Simulation summary

Q: What does rev-vdW-DF2//r²SCAN+rVV10 give for the reaction [C2H3O2]* + Ru(tmm)(CO)3 → [C2H3O2]Ru(tmm)(CO)2* + CO (Ru(tmm)(CO)3 = tricarbonyl(trimethylenemethane)ruthenium) at a full inhibitor layer of acetic acid (bound by AcOH + OH* → C2H3O2* + H2O; 3.4 per nm²) on a-SiO2 with an OH site density of 4.1 sites/nm² (1.45 nm² surface unit cell) (remark: not checked against measurements; an unconfirmed saddle; one patch of a glass that a learned potential made; the slab has a lower form)?
A: The transition-state energy (relative to the separated reactants) is 1.30 eV and the activation barrier (from the adsorbed state) is 1.84 eV.

Q: What does LAK on r²SCAN geometries give for an O atom (bonded to 2 In, 1 Ga and 1 Zn; 2.80 Å from the defect) at interstitial H (charge -1; as H on metal; nearest metals Zn at 1.6 Å, Ga at 2.0 Å, Zn at 2.2 Å, Zn at 2.8 Å and Ga at 2.9 Å) in amorphous InGaZnO4 cooled from the melt at 3 K/ps (remark: such values missed their lab check; a learned potential made the glass; usually not the lowest form at this charge)?
A: The quadrupole coupling C_Q of ¹⁷O is -2.13 MHz.

Task: estimate the rev-vdW-DF2 result for the band of the skeletal bend at Mo bonded to Cl and four O (mixed with the skeletal bend at Hf bonded to seven O; one mode per cell) at the reacting site after the step MoO2Cl2 → MoO2Cl* + Cl* on bare monoclinic HfO2(-111) (1.3 nm² cell) (remark: not checked against measurements; the product may have lower forms).
Answer: infrared intensity (per cell, field normal to the surface) 27 km/mol